{"compound": "CsKCd2As2", "space_group": "C2/m", "method": "HISS", "volume [Å³/atom]": 32.5}
{"compound": "YZrFeAl3", "space_group": "No. 160", "method": "PET-OMat-S (machine-learned potential)", "volume [Å³/atom]": 17.9}
{"compound": "PtCoO2", "space_group": "R-3m", "method": "PET-MAD-S 1.6 (machine-learned potential)", "volume [Å³/atom]": 10.2}
{"compound": "In2Bi2Se5", "space_group": "No. 164", "method": "r²SCAN+D4", "volume [Å³/atom]": 27.3}
{"compound": "InGa2N2As", "space_group": "P3m1", "method": "vdW-DF-cx", "volume [Å³/atom]": 16.7}
{"compound": "Mg2Cd2Zn2Te5S", "space_group": "No. 5", "method": "DFT (r2SCAN)", "volume [Å³/atom]": 30.5}
{"compound": "NaIH6", "space_group": "No. 166", "method": "r²SCAN0+SOC", "volume [Å³/atom]": 18.6}
{"compound": "Pb5Sn3", "space_group": "No. 160", "method": "N12", "volume [Å³/atom]": 40.1}
{"compound": "InBSb2", "space_group": "No. 160", "method": "SevenNet-l3i5 (machine-learned potential)", "volume [Å³/atom]": 24.4}
{"compound": "PbSiGe6", "space_group": "No. 82", "system": "biaxially strained by +1% in the (001) plane", "method": "GFN1-xTB (tight binding)", "volume [Å³/atom]": 25.9}
{"compound": "ordered CdSn0.5Ge0.5As2", "space_group": "No. 121", "method": "hybrid DFT (HSE06)", "volume [Å³/atom]": 26.8}
{"compound": "Ca2CrMoO8", "space_group": "No. 119", "method": "DFT (LDA)", "volume [Å³/atom]": 13.5}
{"compound": "Al5N2P3", "space_group": "No. 160", "system": "under uniaxial strain of -1.6% in the [11-20] direction", "method": "PET-OMAD-S (machine-learned potential)", "volume [Å³/atom]": 16.0}
{"compound": "Nb2FePtSn2", "space_group": "No. 122", "system": "biaxially strained by +1.5% in the (100) plane", "method": "r²SCANh", "volume [Å³/atom]": 19.0}
{"compound": "InYAl", "space_group": "No. 194", "method": "HSEsol+SOC", "volume [Å³/atom]": 22.2}
{"compound": "TaV3Ga2C2", "space_group": "No. 156", "method": "MACE-MPA-0 (machine-learned potential)", "volume [Å³/atom]": 12.6}